{"compound": "tugtupite (Na4BeAlSi4O12Cl)", "system": "Si(i) (q = 0), 46 atoms per supercell", "method": "DFT (r2SCAN)", "net μ_spin per cell [μ_B]": 2, "largest single-site spin moment (m_max) [μ_B]": 0.553}